| Formula | Case | Theory | Remark | Elastic strain energy [meV per atom] | Uniaxial stress σ (positive in tension) [GPa] |
|---|---|---|---|---|---|
| rhombohedral barium titanate | uniaxial [0001] strain of +1% | rigid-ion Morse (force field) | doubtful | 1.223 | 3.046 |